Simulation summary

[DFT-PBE] Zr3Al, slab model of the (111) surface, ~8 Å thick: lattice parameter a = 6.196 angstrom, average nearest-neighbour interatomic distance = 3.016 angstrom, geometric thickness (center to center of the outermost atoms) = 5.013 angstrom